Computed values

Compound; Symmetry; System; Functional; Remark; Result
monoclinic Bi2Sb2STe5; No. 6; As substituting for S (AsS), sublattice concentration 1/4; r2SCAN+D3(BJ); -; "unit cell dimension a 7.438 Å; unit-cell edge length b 4.264 Å; c lattice constant 10.51 Å; average of the 3 shortest interatomic distances from the doping site 2.791 Å; change in average atomic volume -1.187 %"
Ir(0 0 1) surface; -; film thickness 15.3 Å; optB86b-vdW; doubtful: it includes the strain energy of another functional's geometry; E_surf 3.27 J m-2